First-principles data

LaSn2Se4 [Cmcm, #63] by r²SCAN+rVV10 => mean imaginary part of the interband dielectric function from 800 to 2500 nm 3.9
CaRuRh2Ga4 [R-3m, #166] by DFT (r2SCAN) => mean imaginary part of the interband dielectric function from 800 to 2500 nm 25
TiPt5 [Cmmm] by DFT (r2SCAN) => mean imaginary part of the interband dielectric function from 800 to 2500 nm 46
MgCoSi3 [Cmmm, #65] by DFT (r2SCAN) => mean imaginary part of the interband dielectric function from 800 to 2500 nm 26
Mn5Ga2Si [I4/mmm, #139] by DFT (r2SCAN) => mean imaginary part of the interband dielectric function from 800 to 2500 nm 30
TbSb2 [Cmce] by r²SCAN+rVV10 => mean imaginary part of the interband dielectric function from 800 to 2500 nm 24
YHf4Zn5 [P4/mmm, #123] by DFT (r2SCAN) => mean imaginary part of the interband dielectric function from 800 to 2500 nm 29
La2Ag2Sn3 [Cmcm] by DFT (r2SCAN) => mean imaginary part of the interband dielectric function from 800 to 2500 nm 24
Zr4SnC2P [P-6m2] by DFT (r2SCAN) => mean imaginary part of the interband dielectric function from 800 to 2500 nm 28
Sc4RhZnGa2 [R-3m, #166] by DFT (r2SCAN) => mean imaginary part of the interband dielectric function from 800 to 2500 nm 28
Pd8Zn3As2 [Cmmm, #65] by DFT (r2SCAN) => mean imaginary part of the interband dielectric function from 800 to 2500 nm 49
Zr4Pt2O [I4/mmm, #139] by DFT (r2SCAN) => mean imaginary part of the interband dielectric function from 800 to 2500 nm 33